Calculated properties

| formula | symmetry | system | theory | remark | surface energy [J/m²] |
|---|---|---|---|---|---|
| Ag2RbAsS4 | I222 | (010) surface | r2SCAN+rVV10 | - | 0.29 |
| ZrPbTl2Se4 | C2/c | (20-1) surface | r2SCAN | - | 0.25 |
| TaInCa2O6 | R3 | (10-14) surface | r2SCAN | may be polar | 1.58 |
| PbNi6Y12 | Im-3 | (111) surface | r2SCAN | - | 1.14 |
| LuP3O9 (lutetium metaphosphate) | Cc | (10-1) surface | r2SCAN | - | 1.11 |
| Sm6SbO12 | R-3 | (21-31) surface | r2SCAN | - | 0.91 |
| InHgCuTe3 | Cm | (51-2) surface | r2SCAN+rVV10 | - | 0.40 |
| Fe4CoSiB2 | I4/mcm | (211) surface | r2SCAN | - | 2.35 |
| Y3Te2S2 | C2/m | (31-1) surface | r2SCAN+rVV10 | - | 0.55 |
| NbO (niobium monoxide) | Pm-3m | (100) surface | r2SCAN | - | 1.67 |
| Bi3O5 | C2/m | (100) surface | r2SCAN | perhaps lowered by a distortion | 0.37 |
| Ni2Co3Y | P6/mmm | (0001) surface | r2SCAN | - | 2.23 |
| Cs2BeO2 | P21/c | (001) surface | r2SCAN | - | 0.19 |
| L12 Cu3Pd | Pm-3m | (211) surface | r2SCAN | - | 1.76 |
| orthorhombic silver indium sulfide | - | (100) surface | r2SCAN+rVV10 | - | 0.55 |
| AuRbTe | P63/mmc | (11-22) surface | r2SCAN+rVV10 | - | 0.37 |